Calculated properties

With HSE12, we obtain for orthorhombic TiPd martensite a mean density of states in a window of roughly ±0.2 eV centred on EF of 0.713 states/eV per atom and a mean Fermi speed of 4.227 10⁵ m/s.

With rVV10, we obtain for ordered ZrS0.5SeTe0.5 (space group Cm) (-1.5% [010] uniaxial strain, lateral dimensions fixed) a mean density of states in a window of roughly ±0.2 eV centred on EF of 0.131 states/eV per atom, a total energy per atom referenced to zero strain of 1.813 meV atom⁻¹ and a uniaxial stress (tension positive) of -1.366 GPa.

With HISS, we obtain for TaZnAl2 (space group I-4m2) a mean density of states in a window of roughly ±0.2 eV centred on EF of 0.242 states/eV per atom, a mean Fermi speed of 7.512 10⁵ m/s, a GH of 97.46 GPa, a modulus of elasticity (Hill average) of 237.3 GPa, a stiffness matrix element C11 of 224.7 GPa and a stiffness matrix element C12 of 144.6 GPa.

With r2SCAN, we obtain for Y4InZn (space group P4/mmm) (fixed Y4AuZn cell) a mean density of states in a window of roughly ±0.2 eV centred on EF of 1.084 states/eV per atom.

Calculations on W2TaVC4 (space group R-3m) with PBEsol yield a mean density of states in a window of roughly ±0.2 eV centred on EF of 0.467 states/eV per atom, a GH of 208.2 GPa, a modulus of elasticity (Hill average) of 523.4 GPa, a stiffness matrix element C11 of 623.7 GPa, a stiffness matrix element C12 of 205.4 GPa and a stiffness matrix element C13 of 250.5 GPa.

With r2SCAN-L, we obtain for ordered In0.75Ga0.25As0.5Sb0.5 (space group C2/m) a mean density of states in a window of roughly ±0.2 eV centred on EF of 0.539 states/eV per atom.

Calculations on Fe5Ga (space group Cmmm) with PBEsol+SOC yield a mean density of states in a window of roughly ±0.2 eV centred on EF of 0.804 states/eV per atom, a largest local magnetic moment (spin contribution) of 2.424 Bohr magnetons and a largest magnitude of the atomic orbital moment μL of 0.066 Bohr magnetons.

Calculations on ordered Mo0.5W0.5Si2 (space group Cmmm) (fixed MoWGe4 cell) with vdW-DF3-opt1 yield a mean density of states in a window of roughly ±0.2 eV centred on EF of 0.131 states/eV per atom.

Calculations on TaSe2 (space group R-3m) (shear strain of +2.25% between the [1-100] and [11-20] directions) with r2SCAN+rVV10 yield a mean density of states in a window of roughly ±0.2 eV centred on EF of 0.533 states/eV per atom and a mean Fermi speed of 5.065 10⁵ m/s.

With MS-B86bl, we obtain for SrFe2Sb2 (space group P-3m1) (fixed SrMn2Sb2 cell) (remark: doubtful: it relaxed to a cell whose proportions differ from the given one's by over 8%) a mean density of states in a window of roughly ±0.2 eV centred on EF of 0.869 states/eV per atom, a spin polarization P close to the Fermi level of -33.51 % and a largest local magnetic moment (spin contribution) of 3.094 Bohr magnetons.

Calculations on Al2HfN2 (space group R-3m) (fixed Sc2HfN2 cell) with rVV10 yield a mean density of states in a window of roughly ±0.2 eV centred on EF of 0.299 states/eV per atom.

With LDA (VWN), we obtain for AuSn2 (space group Pnnm) a mean density of states in a window of roughly ±0.2 eV centred on EF of 0.384 states/eV per atom.

With r2SCAN+D3(BJ), we obtain for Sr5Ga (space group P4/mmm) (fixed Ca5Ga cell) a mean density of states in a window of roughly ±0.2 eV centred on EF of 0.920 states/eV per atom.

With r2SCAN-L, we obtain for YbHgSn (space group P63mc) (remark: doubtful) a mean density of states in a window of roughly ±0.2 eV centred on EF of 0.141 states/eV per atom.

With vdW-DF2, we obtain for Nb2GaC (space group R3m) a mean density of states in a window of roughly ±0.2 eV centred on EF of 0.443 states/eV per atom and a mean Fermi speed of 4.321 10⁵ m/s.

Calculations on HfSeTe (space group P3m1) with BEEF-vdW yield a mean density of states in a window of roughly ±0.2 eV centred on EF of 0.228 states/eV per atom.

With r2SCAN+rVV10, we obtain for ordered TiPtNiIn0.5Al0.5 (space group P-4m2) (+1% [001] uniaxial strain, lateral dimensions fixed) a mean density of states in a window of roughly ±0.2 eV centred on EF of 0.767 states/eV per atom.

Calculations on V2Ru3In (space group P4/mmm) with rev-vdW-DF2 yield a mean density of states in a window of roughly ±0.2 eV centred on EF of 1.009 states/eV per atom.

With TM, we obtain for HfAgCu (space group P4/nmm) a mean density of states in a window of roughly ±0.2 eV centred on EF of 0.526 states/eV per atom.

With WC, we obtain for MgTiCuZn (space group F-43m) a mean density of states in a window of roughly ±0.2 eV centred on EF of 0.518 states/eV per atom and a mean Fermi speed of 4.304 10⁵ m/s.

With M06-SX, we obtain for 1T-SiTe2 (biaxially strained by +2.4% in the (0001) plane, cell otherwise fixed) a mean density of states in a window of roughly ±0.2 eV centred on EF of 0.286 states/eV per atom and a mean Fermi speed of 5.662 10⁵ m/s.

With LDA, we obtain for Y2AlSi2 (space group Immm) (+0.5% biaxial strain in the (001) plane) a mean density of states in a window of roughly ±0.2 eV centred on EF of 0.501 states/eV per atom, a total energy per atom referenced to zero strain of 0.556 meV atom⁻¹ and a mean in-plane normal stress in the tension-positive convention of 0.931 GPa.

With LDA (VWN), we obtain for Ti2InC MAX phase a mean density of states in a window of roughly ±0.2 eV centred on EF of 0.320 states/eV per atom.

Calculations on Cu3Au-type Pt3In with r2SCAN+D3(BJ) yield a mean density of states in a window of roughly ±0.2 eV centred on EF of 0.703 states/eV per atom and a mean Fermi speed of 4.267 10⁵ m/s.